Benchmark for LaPt2Ge2 (I4/mmm)

Lattice constant a: experiment: 4.412 Å (CeAl2Ga2 type) | calculated: DFT-PBEsol 4.357 Å; DFT-r2SCAN 4.428 Å
Lattice constant c: experiment: 9.923 Å (CeAl2Ga2 type) | calculated: DFT-r2SCAN 10.03 Å; DFT-PBEsol 10.1 Å